initially clean w-ZnO(10-10) with 4.5 nm⁻² O exchanged for S, reaction O(surface) + H2S(g) → S(surface) + H2O(g), 1.34 nm² surface cell
functional: HSE06//r²SCAN+rVV10
remark: not checked against measurements
integral reaction energy at this coverage, averaged from zero coverage: -1.07 eV
coverage-averaged reaction energy, 3.0 nm⁻² → this coverage: -0.76 eV

initially clean amorphous HfO2 with 0.8 O atoms per nm² each replaced by 2 Cl, reaction O(surface) + 2 HCl(g) → 2 Cl(surface) + H2O(g), 1.20 nm² surface cell
functional: r²SCAN+rVV10
remark: not checked against measurements; one patch of a glass that a learned potential made
integral reaction energy at this coverage, averaged from zero coverage: -2.87 eV

Si0.5Ge0.5(100), with OH on each dimer's Si and H on its Ge, on alternate sides of the row, after replacing 3.3 OH per nm² by Cl, reaction OH(surface) + HCl(g) → Cl(surface) + H2O(g), 1.23 nm² surface cell
functional: r²SCAN+rVV10
remark: this method missed its lab check on metals; one random arrangement of the alloy
integral reaction energy at this coverage, averaged from zero coverage: -0.22 eV
coverage-averaged reaction energy, 2.4 nm⁻² → this coverage: -0.21 eV

HCl-covered Si(111):H (one H atop each top-layer Si atom, 5.2 adsorbed HCl per nm²), reaction HCl(g) → HCl(surface, split or whole), 1.15 nm² surface cell
functional: r²SCAN+rVV10
remark: this method missed its lab check on metals; a rebuilt layer, which a real surface needn't reach
integral reaction energy at this coverage, averaged from zero coverage: -0.71 eV
coverage-averaged reaction energy, 3.5 nm⁻² → this coverage: -0.75 eV

F-adsorbed Cu(111) (θ = 18.2 F/nm², initially adsorbate-free surface), reaction F(g) → F(surface), 0.66 nm² surface cell
functional: RPBE//r²SCAN+rVV10
remark: r2SCAN+rVV10 missed its lab check; a rebuilt layer, which a real surface needn't reach
integral reaction energy at this coverage, averaged from zero coverage: -3.21 eV

H-adsorbed Al(110) (θ = 6.7 H/nm², initially adsorbate-free surface), reaction 1/2 H2(g) → H(surface), 0.90 nm² surface cell
functional: rev-vdW-DF2//r²SCAN+rVV10
remark: r2SCAN+rVV10 missed its lab check; a rebuilt layer, which a real surface needn't reach
integral reaction energy at this coverage, averaged from zero coverage: 0.00 eV
coverage-averaged reaction energy, 4.4 nm⁻² → this coverage: -0.06 eV

Br-adsorbed Ir(111) (θ = 3.9 Br/nm², initially adsorbate-free surface), reaction Br(g) → Br(surface), 0.76 nm² surface cell
functional: r²SCAN+rVV10
remark: this method missed its lab check
integral reaction energy at this coverage, averaged from zero coverage: -3.19 eV

initially bare bixbyite In2O3(111) surface after replacement of 3.4 O/nm² with F (2 F per O replaced), reaction O(surface) + F2(g) → 2 F(surface) + 1/2 O2(g), 1.78 nm² surface cell
functional: HSE06//r²SCAN+rVV10
remark: not checked against measurements; a rebuilt layer, which a real surface needn't reach
integral reaction energy at this coverage, averaged from zero coverage: -4.79 eV

rearranged form of bare C54-TiSi2(001), after adsorbing 5.1 H per nm², reaction 1/2 H2(g) → H(surface), 1.57 nm² surface cell
functional: RPBE//r²SCAN+rVV10
remark: not checked against measurements
integral reaction energy at this coverage, averaged from zero coverage: -0.03 eV
coverage-averaged reaction energy, 3.8 nm⁻² → this coverage: -0.08 eV

hydroxylated anatase TiO2(001), with 4.7 terminal OH per nm², after replacing 3.1 OH per nm² by F, reaction OH(surface) + 1/2 F2(g) → F(surface) + 1/2 O2(g) + 1/2 H2(g), 1.28 nm² cell
functional: rev-vdW-DF2//r²SCAN+rVV10
remark: not checked against measurements; a rebuilt layer, which a real surface needn't reach
integral reaction energy at this coverage, averaged from zero coverage: -0.66 eV

Ru(0001) slab with a (2×2) O_hcp adlayer at ¼ ML and 4.0 added Cl adatoms per nm², reaction HCl(g) → Cl(surface) + 1/2 H2(g), 1.01 nm² surface cell
functional: rev-vdW-DF2//r²SCAN+rVV10
remark: r2SCAN+rVV10 missed its lab check; a rebuilt layer, which a real surface needn't reach
integral reaction energy at this coverage, averaged from zero coverage: -1.26 eV

hydroxylated β-Ga2O3(010) (terminal OH: 5.8 nm⁻², bridging OH: 5.8 nm⁻²) after 5.8 OH → Br substitutions per nm², reaction OH(surface) + HBr(g) → Br(surface) + H2O(g), 1.37 nm² surface cell
functional: rev-vdW-DF2//r²SCAN+rVV10
remark: not checked against measurements
integral reaction energy at this coverage, averaged from zero coverage: -0.44 eV
coverage-averaged reaction energy, 2.9 nm⁻² → this coverage: -0.24 eV